triclinic HfZrTiTe₅S in P1 by HSE06+D3(BJ) -> mean atomic volume 26.1 Å3/atom